DFT results

We ran r2SCAN+rVV10 on Y3Te4F [C2/m, #12] and found that its cell volume per atom is 34 Å³/atom.
When AlLiRb2Cl6 [Fm-3m, #225] is calculated with r2SCAN+rVV10, the cell volume per atom is 23 Å³/atom.
We ran r2SCAN on Pt2EuLiP2 [P-3m1, #164] and found that its cell volume per atom is 17 Å³/atom.
We ran r2SCAN on Al2AuRh [Fm-3m, #225] and found that its cell volume per atom is 15 Å³/atom.